Simulation summary

Calculations on W-site Ca in free-standing 2H-WS₂ single layer with hybrid DFT (HSE06) (remark: such sites, shapes and spins missed their lab check) yield a Ca–S bond length to the nearest neighbor (q = -1) of 2.61 Å, a Bader net charge on calcium in charge state -1 of 1.34 e, a total spin magnetization for charge state -2 of 0.0 μ_B, a Ca–S bond length to the nearest neighbor (q = -2) of 2.61 Å and a Bader net charge on calcium in charge state -2 of 1.33 e.